Formula & System & Functional & Remark & log10 of the Cu(111)/SiOCH uptake rate ratio at 150 °C & log10 of the Cu(111)/SiOCH uptake rate ratio at 250 °C & log10 of the Cu(111)/SiOCH uptake rate ratio at 350 °C \\
\hline
bare Cu(111) surface versus a methylated amorphous SiO2 surface used to model SiOCH, with 2.8 Si-CH3 and 1.4 OH per nm² & initial uptake of bis(cyclopentadienyl)ruthenium after the inhibitor bis(dimethylamino)dimethylsilane (100 Pa; a full layer wherever it stays), precursor gas at 10 Pa & transition-state theory on rev-vdW-DF2//r2SCAN+rVV10 (no better than guessing on published processes) & this method missed its lab check on sticking probabilities; first steps on ideal surfaces, not a film's selectivity; one patch of a glass that a learned potential made; the slab may have a lower form; this approach missed its lab check on selectivity; uptake on Cu(111) may be too high & 21.6 & 16.6 & 13.3 \\